{"formula": "CoPd2Ni5", "sg": "Immm, no. 71", "xc": "DFT-PBEsol", "near-Fermi-level density of states (DOS, window half-width ≈ 0.2 eV) [states/eV per atom]": 1.188, "spin polarization near EF [%]": -67.81, "arithmetic mean of the Voigt and Reuss shear moduli [GPa]": 64.52, "E_Hill [GPa]": 175.9, "maximum local spin moment [μ_B]": 1.780, "polycrystalline Poisson's ratio ν (Hill average)": 0.363}
{"formula": "HfTiTaPd", "sg": "P4mm, no. 99", "case": "(110) slab, film thickness 6.8 Å", "xc": "mBEEF", "near-Fermi-level density of states (DOS, window half-width ≈ 0.2 eV) [states/eV per atom]": 1.170}
{"formula": "Ta8Sn", "sg": "I4/mmm, no. 139", "case": "(110) slab, film thickness 20.8 Å", "xc": "MS-B86bl", "near-Fermi-level density of states (DOS, window half-width ≈ 0.2 eV) [states/eV per atom]": 1.062}
{"formula": "NbCuSn", "sg": "Pnma, no. 62", "case": "(010) slab, film thickness 5.8 Å", "xc": "DFT-PBEsol", "near-Fermi-level density of states (DOS, window half-width ≈ 0.2 eV) [states/eV per atom]": 0.712}
{"formula": "Ge3C2", "sg": "Imm2, no. 44", "case": "(110) slab, film thickness 4.9 Å", "xc": "DFT (LDA)", "near-Fermi-level density of states (DOS, window half-width ≈ 0.2 eV) [states/eV per atom]": 0.337}
{"formula": "Y6Au5Sn", "sg": "Cmmm, no. 65", "case": "(010) slab, film thickness 15.2 Å", "xc": "vdW-DF2", "near-Fermi-level density of states (DOS, window half-width ≈ 0.2 eV) [states/eV per atom]": 0.666}
{"formula": "Ni5Al", "case": "(010) slab, film thickness ~11 Å, {110}-oriented with respect to the parent cubic axes, Cu in place of the outermost Ni", "xc": "DFT-HSE06", "near-Fermi-level density of states (DOS, window half-width ≈ 0.2 eV) [states/eV per atom]": 0.242, "spin polarization near EF [%]": -11.73, "maximum local spin moment [μ_B]": 0.814}
{"formula": "rock-salt TmS", "xc": "DFT-r2SCAN", "remark": "doubtful: the average over energy may be far from the value at the Fermi level itself, and can even change the other way", "near-Fermi-level density of states (DOS, window half-width ≈ 0.2 eV) [states/eV per atom]": 2.693}
{"formula": "NbMo", "sg": "P4/nmm, no. 129", "case": "(100) slab, film thickness 9.0 Å", "xc": "DFT-HSE06", "remark": "doubtful", "near-Fermi-level density of states (DOS, window half-width ≈ 0.2 eV) [states/eV per atom]": 0.717}
{"formula": "Y4CuIn", "sg": "P21/m, no. 11", "case": "(001) slab, film thickness 8.4 Å", "xc": "DFT-r2SCAN", "near-Fermi-level density of states (DOS, window half-width ≈ 0.2 eV) [states/eV per atom]": 0.816}
{"formula": "La3AuGa3Ge2", "sg": "P-62m, no. 189", "case": "(10-10) slab, film thickness 12.6 Å", "xc": "DFT-HSE06", "near-Fermi-level density of states (DOS, window half-width ≈ 0.2 eV) [states/eV per atom]": 0.309}
{"formula": "Fe3Co2", "sg": "P4/mmm, no. 123", "case": "(101) slab, film thickness 11.0 Å", "xc": "DFT-PBEsol", "near-Fermi-level density of states (DOS, window half-width ≈ 0.2 eV) [states/eV per atom]": 0.777, "spin polarization near EF [%]": -45.43, "maximum local spin moment [μ_B]": 2.947}